DFT results

Crystal, Space group, Theory, Energy of mixing from Fe2RhAu and Fe2IrAu in the P4/mmm structure [meV/atom], Poisson's ratio (Hill average), Longitudinal speed of sound in a polycrystal [km/s], Transverse speed of sound in a polycrystal [km/s], Elastic Debye temperature [K]
Fe6Ir2RhAu3, "C2/m, monoclinic", DFT-PBEsol, -0.888, 0.305, 4.822, 2.556, 356.7